We ran LAK on r2SCAN geometries on an O atom (bonded to 1 In and 2 Ga; 2.59 Å from the defect) at interstitial H (charge +1; as a hydroxyl; nearest metals Zn at 2.3 Å, Ga at 2.4 Å, In at 2.5 Å, In at 2.8 Å and Zn at 3.0 Å) in amorphous InGaZnO$_4$ generated with a cooling rate of 3 K/ps (remark: such values missed their lab check; a learned potential made the glass; includes a lasting rearrangement of the glass) and found that its ¹⁷O C_Q is 5.45 MHz.